DFT results

Nb8As3P5 (space group #38), phosphorus-site silicon (site 4 of 4), sublattice concentration 1/10 / r²SCAN+D3(BJ)-ATM / substitution energy: 1.7 eV